Computed values

- tetragonal NbV₂Mo (space group P4/mmm): DFT-r2SCAN log-log slope of magnetic moment versus volume 10.9, bulk modulus B 187 GPa
- trigonal KPtTeO₆ (space group P312): DFT-r2SCAN average spin moment per Pt atom including induced moments 1 μB